According to r2SCAN+rVV10, HBr on bare alpha-Al2O3(1-102) (associative (non-dissociative) adsorption at 0.82 nm⁻²) (remark: at best metastable, as a reacted form is lower in r2SCAN+rVV10) has a shortest Br(adsorbate)-Al(surface) bond length of 2.72 Å and a maximum adsorption-induced Br–H bond length change of 0.012 Å.